crystal	symmetry	case	lab value	functional	remark	result
monoclinic TlGaSeTe	Pm, no. 6	-	-	DFT (PBEsol)	doubtful: the gap is so narrow that the bands may be inverted	hole mass (harmonic mean over directions) 0.440 m_e
Ti2SiN4	Cc	-	-	DFT (PBE)	doubtful: it relaxed to a cell whose proportions differ from the given one's by over 8%	hole mass (harmonic mean over directions) 2.091 m_e
hexagonal Lu$_2$GaScO$_6$	P$\bar{6}$m2, no. 187	sheared by +3% between the [11$\bar{2}$0] and [1$\bar{1}$00] axes	-	DFT-LDA	-	hole mass (harmonic mean over directions) 1.414 m_e; energy relative to the unstrained cell 2.351 meV/atom; shear stress 2.064 GPa
rhombohedral ordered Sn$_{0.125}$Si$_{0.875}$C	R3m, no. 160	-	-	r2SCAN meta-GGA	-	hole mass (harmonic mean over directions) 0.608 m_e
monoclinic Sc$_4$InYN$_6$	Cm, no. 8	-	-	DFT (PBEsol)	-	hole mass (harmonic mean over directions) 0.476 m_e
15R-zinc sulfide	-	sheared by +2.25% between the [11$\bar{2}$0] and [1$\bar{1}$00] axes	unstrained ZnS (phase not stated): hole mass 0.58 m_e (300 K, zincblende and wurtzite not distinguished)	DFT (PBEsol)	-	hole mass (harmonic mean over directions) 0.442 m_e; energy relative to the unstrained cell 1.038 meV/atom; shear stress 0.763 GPa
monoclinic In$_2$Al$_3$BN$_6$	Cm, no. 8	-	-	DFT-LDA	doubtful	hole mass (harmonic mean over directions) 0.680 m_e
trigonal NaAgCl$_2$	P3m1, no. 156	-	-	r2SCAN meta-GGA	doubtful	hole mass (harmonic mean over directions) 1.573 m_e
orthorhombic MgGaAlO$_4$	Imma, no. 74	-	-	DFT (PBE)	-	hole mass (harmonic mean over directions) 1.691 m_e
Li2In2SeS3	C2	-	-	r2SCAN meta-GGA	-	hole mass (harmonic mean over directions) 0.622 m_e; shear modulus (Hill average) 17.18 GPa; Young's modulus (Hill average) 44.91 GPa; Poisson's ratio (Hill average) 0.307; longitudinal speed of sound in a polycrystal 4.098 km/s
monoclinic ordered Zr$_{0.5}$Ti$_{0.5}$O$_2$	Pc, no. 7	keeping the HfZrO$_4$ lattice	-	DFT (PBE)	doubtful	hole mass (harmonic mean over directions) 2.481 m_e
rhombohedral scandium aluminate	R32, no. 155	-	-	DFT-LDA	doubtful	hole mass (harmonic mean over directions) 1.756 m_e
matlockite-type SrFBr	P4/nmm	-	-	r2SCAN meta-GGA	doubtful	hole mass (harmonic mean over directions) 1.257 m_e
cubic K$_3$InCl$_6$	Fm$\bar{3}$m, no. 225	under 1.5 GPa	-	LAK	doubtful	hole mass (harmonic mean over directions) 1.939 m_e
monoclinic GeSiN$_2$O	Cm, no. 8	(100) biaxial strain, ε$_∥$ = -2.25%, ε$_⊥$ = 0	-	DFT (PBEsol)	-	hole mass (harmonic mean over directions) 1.850 m_e; energy relative to the unstrained cell 12.63 meV/atom; mean in-plane stress, positive in tension -6.924 GPa
orthorhombic MgCd$_2$Zn$_3$O$_6$	C222, no. 21	(010) biaxial strain, ε$_∥$ = +1%, ε$_⊥$ = 0	-	DFT (PBE)	-	hole mass (harmonic mean over directions) 0.361 m_e; energy relative to the unstrained cell 1.762 meV/atom; mean in-plane stress, positive in tension 2.264 GPa